- Be1 Te1 [F-43m], brittle cleavage parallel to the (111) crystallographic plane, cut between atomic planes 2.45 Å apart, with Be outermost on one side and Te on the other: r2SCAN+rVV10 on r2SCAN geometries (remark: not checked against measurements) peak cohesive stress in unrelaxed cleavage, approximated by the stress at r2SCAN's peak-stress opening 13.7 GPa
- the reaction AlH(CH3)2* → Al(CH3)2* + H* on Al-terminated RuAl(100) precovered with 5.6 Cl per nm², 1.07 nm² cell: optB88-vdW//rev-vdW-DF2 (remark: the same calculation in rev-vdW-DF2 missed its lab check on clean surfaces' barriers; the barrier may be too high, as the path starts above the reactants' lowest state; the search may have missed a lower arrangement of the layer) Ea from the adsorbed reactant 0.85 eV, reverse activation barrier from the separately adsorbed products 0.86 eV, ETS relative to the gas-phase reactant -1.43 eV, ETS(covered) − ETS(clean), both relative to the gas phase -0.50 eV
- homogeneous gas reaction in which TaHBr₄ and SiH₄ swap ligands to yield TaH₂Br₃ and SiH₃Br: ωB97M-V//ωB97X-D3(BJ) (remark: not checked against measurements) activation enthalpy ΔH‡ at 298 K for the singlet pathway from isolated reactants 80.1 kJ mol⁻¹
- amorphous GaZnO_x (Ga/Zn = 2/1), O atom (bonded to 1 Ga and 2 Zn at 1.82 to 2.00 Å), defect-free, quenched sample 7: HSE06 on r2SCAN geometries (remark: such values missed their lab check; a learned potential made the glass) C_Q (e²qQ/h) of ¹⁷O -3.82 MHz
- B2 Hf1 [P6/mmm], Zr diffusion via vacancies, on Hf's site, paired with a vacancy of Hf: optB86b-vdW on r2SCAN geometries (remark: the same calculation in r2SCAN missed its lab check; may not be converged with the cell's size) Q at fixed vacancy concentration 6.53 eV
- surface obtained by adding 4.4 F atoms per nm² to bare Al(110), recoil ejection of F from the surface, kick along the outward normal to the F atom, which has 1 F-Al bond to the surface and is outermost, 0.90 nm² cell at 0 K: r2SCAN molecular dynamics (remark: this method missed its lab check on differences between elements' cohesive energies; from the kinematics of one elastic head-on hit from behind, so not a sputtering threshold) incident He ion energy Ei at which T_max reaches the recoil threshold 14.5 eV, incident Ne ion energy Ei at which T_max reaches the recoil threshold 8.35 eV, incident Ar ion energy Ei at which T_max reaches the recoil threshold 9.55 eV, incident Kr ion energy Ei at which T_max reaches the recoil threshold 13.8 eV, incident Xe ion energy Ei at which T_max reaches the recoil threshold 18.9 eV, threshold incident electron energy Eth for knock-on ejection 67.7 keV
- In monomer at an A step (square microfacet) on Co(0001): r2SCAN+rVV10 (remark: this method missed its lab check on metal adatoms) E_ads at the step foot (vs. free atom, negative = bound) -3.638 eV
- B1 N1 [F-43m], Mn atom occupying a B lattice site (Mn_B): HSE (remark: less sure for a partly filled d or f shell; the host's gap may be too narrow; this method missed its lab check) ε(+1/+2) − Ev 0.34 eV, Ec − ε(+1/+2) 5.45 eV, ε(0/+1) − Ev 1.75 eV, Ec − ε(0/+1) 4.04 eV, ε(−1/0) − Ev 2.88 eV, Ec − ε(−1/0) 2.91 eV
- N adsorbed on the clean a-Al₂O₃ surface, coverage 0.90 per nm²: ωB97M-V//r2SCAN+rVV10 (remark: not checked against measurements; one small patch, and a learned potential made the glass) adsorbate binding energy Eb (more negative = stronger binding) -1.10 eV, ΔE_ads relative to ½ N₂(g) 3.91 eV
- Cu(110) (clean surface), ordered monolayer of the phosphonic acid C6H7O3P (R-PO(OH)2 → RPO3H* + ½ H2, R = phenyl), 3.19 molecules per nm², 2 per cell: rev-vdW-DF2 (remark: this kind of calculation missed its lab check) monolayer thickness (top atom of the uncoated surface to top atom of the molecules, excluding H) 6.5 angstrom
- the aqueous cleavage of the Si-O bond of SiF3-OSi(OH)3 (a cluster model of SiO2) by acid hydrolysis with H3O⁺, 2 further explicit waters, etchant at 1 mol/L, associative path: LC-ωPBE-D3(BJ)/SMD//B3LYP-D4 (remark: this method missed its lab check; probably too high, as the hydronium must stay beside the bond) ΔG(INT4) vs. separated reactants (adduct, 25 °C) 64.0 kJ mol⁻¹, G_rel of the 5th TS (Si-O bond scission, T = 25 °C, referenced to separated reactants) 74.9 kJ mol⁻¹, G(product complex) − G(separated reactants) at 25 °C 49.5 kJ mol⁻¹
- 4H-polytype SiC, (000-1) surface with bilayer steps, remaining dangling bonds terminated by H, reaction Si2H6(g) → SiH3* + SiH3* (dissociative adsorption; SiH3 goes to the C atom and SiH3 to the Si atom) at an atom of a step's edge and the lower terrace's nearest (bare Si and bare C), 2.62 nm² cell: RPBE//r2SCAN+rVV10 (remark: not checked against measurements) adsorption energy before reaction (negative if bound) 0.10 eV, ΔE_rxn from the separated reactants to the product -1.14 eV
- SiH₂I on Si-terminated NiSi₂(111) with a preadsorbed PF₃ density of 1.7 × 10¹⁴ cm⁻², 1.15 nm² cell: rev-vdW-DF2 (remark: an adsorbed state may be short-lived) adsorbate net charge from Bader charge analysis -0.08 e, Δφ on adsorption 0.20 eV, ω_max of the adsorbate (harmonic) 2133 cm^-1
- a-InGaZnO₄ cooled at a rate of 3 × 10¹² K/s, O atom (neighbours Zn at 1.97 Å (which has 4 O), In at 2.10 Å (6 O), In at 2.27 Å (5 O), In at 2.45 Å (6 O)), defect-free, quenched sample 8, 1 eV broadening, energy scale calibrated to ZnO's measured peak: r2SCAN with a full core hole (remark: such values missed their lab check; a learned potential made the glass) O K-edge absorption onset at a cross section of 0.25 Mb 531.57 eV, spectral centroid Ec of the oxygen K-edge absorption in the range 528 to 548 eV 538.22 eV, X-ray absorption peak energy Ep (O K edge, 1st of 4 peaks) 533.4 eV, O K-edge photoabsorption peak location (no. 2 of 4) 536.5 eV, position of the 3rd of 4 oxygen K-edge X-ray absorption peaks 542.4 eV, energy of the 4th of 4 peaks in the oxygen K-edge X-ray absorption spectrum 545.0 eV
- the gas-phase dissociative electron attachment e⁻ + CrO2H(NMe2) → CrO2(NMe2) + H⁻: B2GP-PLYP-D3(BJ)//ωB97X-D3(BJ) (remark: not checked against measurements; the double hybrid and the other functionals disagree; spin-contaminated) 0 K thermochemical limit for the reaction 3.55 eV
- single Fe adatom on Cl-terminated Si(111) (one Cl per surface Si atom): r2SCAN+rVV10 (remark: the adatom is metastable, as it's lower once it enters or rearranges the surface) nearest-neighbor Si distance at the lowest-energy site 2.32 angstrom, vertical distance above the outermost atom of the clean surface, at the minimum-energy site -1.51 angstrom, net Bader charge at the lowest-energy adsorption site 0.34 e, size of the adatom's Hirshfeld spin moment at its lowest-energy binding site 2.05 Bohr magnetons
- clean (10-10) surface of AlN, surface Al atom (bonded to 3 N, and to N of the adsorbate; 0.1 Å above the adsorbate-free surface's top heavy atom) beside intact adsorbed SiMe3(NHSiMe3), coverage 0.59 per nm²: PBEsol ΔSCF on r2SCAN+rVV10 geometries (remark: its lab check passed, but had no case like this; at best metastable, as a reacted form is lower) Al 2p3/2 core-level shift with respect to the substrate line 0.41 eV
- amorphous InGaO_x (In/Ga = 1/5), O atom (of a hydroxyl; neighbours Ga at 1.95 Å (which has 4 O), Ga at 2.24 Å (5 O), In at 2.24 Å (6 O); H at 0.995 Å; 0.99 Å from the defect) at interstitial H (charge +1; as a hydroxyl; nearest metals Ga at 2.4 Å, Ga at 2.5 Å, Ga at 2.6 Å, In at 2.8 Å and Ga at 2.8 Å): LAK on r2SCAN geometries (remark: such values missed their lab check; a learned potential made the glass) C_Q (e²qQ/h) of ¹⁷O -4.23 MHz, η (EFG) 0.50
- rutile SnO₂ [P4₂/mnm], Ni atom occupying a Sn lattice site (Ni_Sn), charge -1, spin 3/2, about D2h symmetry, nucleus: Ni with 6 O at 2.00 to 2.03 Å, part of the defect and with the most spin: r2SCAN on HSE06 geometries (remark: transition-metal guests' couplings missed their lab check; the ground state is unsure; the orbital term is left out, and may be large) ⁶¹Ni anisotropic hyperfine interaction constant b (A∥ = a + 2b) 13.0 MHz
- vapor-phase conversion of Pt(CH₂CHCH₂)₂ into Pt(CH₂CHCH₂)₂(C₂H₅)I via CH₃CH₂I oxidative addition: transition-state theory with Eckart tunneling on PW6B95-D3(BJ)//ωB97X-D3(BJ) (remark: the same calculation in ωB97M-V missed its lab check on rates; may be far slower at low pressure; backside and radical paths weren't searched) common logarithm of the high-pressure limiting rate coefficient in cm³ molecule⁻¹ s⁻¹ at 100 °C -32.2, common logarithm of the high-pressure limiting rate coefficient in cm³ molecule⁻¹ s⁻¹ at 200 °C -28.5, common logarithm of the high-pressure limiting rate coefficient in cm³ molecule⁻¹ s⁻¹ at 300 °C -26.0, common logarithm of the high-pressure limiting rate coefficient in cm³ molecule⁻¹ s⁻¹ at 400 °C -24.3
- C [Fd-3m], Nb on C's site, charge -1, spin 1, about Td symmetry: DD-PBE0 on HSE06 geometries integrated spin density summed over all C sites 0.77 electrons, integrated spin density summed over all Nb sites 1.23 electrons
- model 2 of an O vacancy with added 2 H near the a-HfO₂/a-SiO₂ interface, 1.0 Å into the amorphous HfO2 from interface 1: HSE (remark: one site in one model) net spin moment, q = 0 0.00 Bohr magnetons
- initially bare TiN(100), with N replaced by 3 Cl at 2.8 per nm², recoil ejection of Cl from the surface, kick along the outward normal to the Cl atom, which has 3 Cl-Ti bonds to the surface and lies 1.02 Å below the highest atom, 0.71 nm² cell at 0 K: r2SCAN molecular dynamics (remark: not checked against measurements) outward E_kin of Cl after escape (estimate for 5.368 eV recoil) 0.27 eV, outward E_kin of Cl after escape (estimate for 7.084 eV recoil) 2.01 eV
- β-Si₃N₄(0001) surface with 6.0 NH₂ and 6.0 NH groups per nm², etch step (*N)2(*NH)SiF + HF(g) → (*N)(*NH)SiF2 + *NH (HF breaking the Si-N back bond (to *N)), 1.50 nm² cell: ωB97M-V//r2SCAN+rVV10 with a CCSD(T) cluster correction (remark: r2SCAN+rVV10 missed its lab check on barriers) forward activation barrier starting from the adsorbed reactant 1.34 eV, ETS relative to the separated reactants 0.71 eV, energy barrier for the back reaction 0.57 eV